Simulation summary

ZnSe0.6875Te0.3125–Hg0.0625Zn0.9375Se0.9375Te0.0625 heterointerface grown on ZnSe(001); HSE06 + SOC; conduction band offset of Hg0.0625Zn0.9375Se0.9375Te0.0625 with respect to ZnSe0.6875Te0.3125 -0.270 eV; valence band offset of ZnSe0.6875Te0.3125 with respect to Hg0.0625Zn0.9375Se0.9375Te0.0625 0.391 eV; calculated bandgap of ZnSe0.6875Te0.3125 1.83 eV; calculated bandgap of Hg0.0625Zn0.9375Se0.9375Te0.0625 1.95 eV
In0.125Ga0.875As/Al0.8125Ga0.1875As0.75Sb0.25 on GaAs(001); HSE06 + SOC; conduction band offset of Al0.8125Ga0.1875As0.75Sb0.25 with respect to In0.125Ga0.875As 0.281 eV; valence band offset of In0.125Ga0.875As with respect to Al0.8125Ga0.1875As0.75Sb0.25 0.0494 eV; calculated bandgap of In0.125Ga0.875As 1.09 eV; calculated bandgap of Al0.8125Ga0.1875As0.75Sb0.25 1.42 eV
AlSb/InSb on In0.5Al0.5Sb(001); HSE06 + SOC; conduction band offset of InSb with respect to AlSb -0.616 eV; valence band offset of AlSb with respect to InSb -0.452 eV; calculated bandgap of AlSb 1.18 eV; calculated bandgap of InSb 0.115 eV
In0.5Ga0.5P–AlAs heterointerface grown on In0.125Ga0.875As(001); HSE06 + SOC; conduction band offset of AlAs with respect to In0.5Ga0.5P -0.00445 eV; valence band offset of In0.5Ga0.5P with respect to AlAs 0.101 eV; calculated bandgap of In0.5Ga0.5P 1.84 eV; calculated bandgap of AlAs 1.93 eV